Computed values

## RhTeI (P-3m1)
r2SCAN+rVV10 results
formation energy: -0.41 eV atom⁻¹